Computed values

infinite-layer CaCuO2 by PBEsol => lowest zone-centre optic mode frequency (negative when imaginary) 114.6 cm⁻¹
KIn2 [Imma] by HSE06 => lowest zone-centre optic mode frequency (negative when imaginary) 54.97 cm⁻¹
GdIr2Ga2 [I4/mmm], -2% axial strain in the [001] direction by HSE06 => lowest zone-centre optic mode frequency (negative when imaginary) 88.21 cm⁻¹
BeZn4S5 [R3m] by PBEsol => lowest zone-centre optic mode frequency (negative when imaginary) 51.37 cm⁻¹, ⟨ε∞⟩ 5.932, average κL at 300 K 21.13 W/m-K, lattice contribution to the thermal conductivity normal to the c axis at 300 K 22.83 W/m-K, lattice thermal conductivity (κxx + κyy + κzz)/3 at 300 K with one isotope per element 22.71 W/m-K, mean long-wavelength refractive index 2.436
Sn3Ge8Si [P3m1], strained +4.5% in shear between [11-20] and [0001] by r2SCAN => lowest zone-centre optic mode frequency (negative when imaginary) 34.54 cm⁻¹
Sr2Al3Ge [Pmm2] by PBEsol => lowest zone-centre optic mode frequency (negative when imaginary) 81.90 cm⁻¹, λep 0.393, electronic mean free path at T = 300 K 5.741 nm
HgZn2CdSSe3 [Cm], biaxial ε∥ = -0.75%, (001) plane by PET-OMat-S (machine-learned potential) => lowest zone-centre optic mode frequency (negative when imaginary) 26.50 cm⁻¹
rhombohedral nickel carbide, under biaxial strain of +2.4% in the (0001) plane, other dimensions fixed by MACE-MPA-0 (machine-learned potential) => lowest zone-centre optic mode frequency (negative when imaginary) 110.5 cm⁻¹
Ca2MgTe3 [P-3m1] by r2SCAN => lowest zone-centre optic mode frequency (negative when imaginary) 64.83 cm⁻¹, ⟨ε∞⟩ 6.352, mean long-wavelength refractive index 2.520, birefringence Δn (ne − no) 0.006
Mg3Se2Te [Imm2] by HSE06 => lowest zone-centre optic mode frequency (negative when imaginary) 62.45 cm⁻¹
tetragonal silver indium selenide, biaxial ε∥ = +1%, (110) plane by HSE06 => lowest zone-centre optic mode frequency (negative when imaginary) 31.90 cm⁻¹
SiS2 (silicon disulfide) [Pna2_1] by PBEsol => lowest zone-centre optic mode frequency (negative when imaginary) 87.60 cm⁻¹, ⟨ε∞⟩ 5.689, mean long-wavelength refractive index 2.385
rock-salt indium arsenide [Fm-3m], [110] axis strained by -4.5%, remaining dimensions unchanged by r2SCAN => lowest zone-centre optic mode frequency (negative when imaginary) 102.0 cm⁻¹
TaNb3C2N2 [P-6m2] by PET-OMat-S (machine-learned potential) => lowest zone-centre optic mode frequency (negative when imaginary) 95.44 cm⁻¹
D022 TaNi3 [I4/mmm], biaxial ε∥ = -1.2%, (001) plane by HSE06 => lowest zone-centre optic mode frequency (negative when imaginary) 159.7 cm⁻¹
BeZn2Te3 [P3m1], at 1 gigapascals by PET-MAD-S 1.6+D3(BJ) (machine-learned potential) => lowest zone-centre optic mode frequency (negative when imaginary) 43.10 cm⁻¹